| Formula | Symmetry | System | Method | Formation energy [eV/atom] |
|---|---|---|---|---|
| Y₂TlInO₂Se₂ | Pmm2 | (2+2) SL | MACE-MPA-0 (machine-learned potential) | -1.69 |